Calculated properties

When the dissociation of adsorbed SiCl3CH2CHCH2 into adsorbed CH2CHCH2 and SiCl3 on the Si-terminated NiSi2(111) surface is calculated with r2SCAN+rVV10//rev-vdW-DF2 (remark: not checked against measurements), the energy change of the surface reaction, each species adsorbed on its own is -0.43 eV.

We ran rev-vdW-DF2 on r2SCAN+rVV10 geometries on the reaction Mg-O + H2O → Mg-OH + H-O of one molecule with one Mg-O bond in CaMgSi2O6 (amorphous) (arithmetic mean across 3 typical bonds) (remark: the same calculation in r2SCAN+rVV10 missed its lab check on reaction energies; a learned potential made the glass; the search is unsure in glasses with a metal; at some sites the attacked bond doesn't fully break) and found that its Δ_rE relative to the infinitely separated molecule and glass, negative if exoergic is 0.73 eV.

We ran HSE06-D3(BJ)//r2SCAN+rVV10 on the etch step (*Ge)3GeCl + Cl2(g) → (*Ge)2GeCl2 + *GeCl (Cl2 breaking the Ge-Ge back bond) on Ge(111), with one Cl on each top Ge atom (1.25 nm² cell) (remark: not checked against measurements; an adsorbed atom ends beneath the surface) and found that its reaction energy ΔE = E(product) − E(separated reactants), most favorable site found is 0.21 eV.

When the reaction cyclo[C(CHCH2)CHCHCHCHCH]* + O* → cyclo[C(CHCH)CHCHCHCHCH]* + OH* on Mo(321) is calculated with r2SCAN+rVV10//rev-vdW-DF2 (remark: not checked against measurements), the energy change of the surface reaction, each species adsorbed on its own is 0.54 eV.

We ran r2SCAN+rVV10//rev-vdW-DF2 on the reaction CH3C(N)NCH2O* → CH3C(N)NCHO* + H* on Cu(111) (remark: not checked against measurements) and found that its energy change of the surface reaction, each species adsorbed on its own is -0.39 eV.

We ran r2SCAN+rVV10 on the reaction Mo(CO)6 → MoC6O6(CH3)* (in which the surface's Si-C bond parts, with what it took from the surface in brackets) on a-SiO2 substrate with 4.1 Si-CH3 sites per square nanometre (slab cell with a surface area of 1.45 nm²) (remark: not checked against measurements; may include the release of crowding strain; one patch of a glass that a learned potential made; the slab may have a lower form) and found that its ΔE_r for forming the adsorbed products from the non-interacting reactants is 0.04 eV.

We ran r2SCAN+rVV10//rev-vdW-DF2 on the reaction CH3CH2CH2* → CH3CHCH2* + H* on Ni/Si-terminated NiSi(111) (remark: not checked against measurements) and found that its energy change of the surface reaction, each species adsorbed on its own is -0.31 eV.

When the surface reaction CHCHO_ads → C2H2_ads + O_ads on single-crystal Ir(111) is calculated with r2SCAN+rVV10//rev-vdW-DF2 (remark: not checked against measurements), the energy change of the surface reaction, each species adsorbed on its own is -0.15 eV.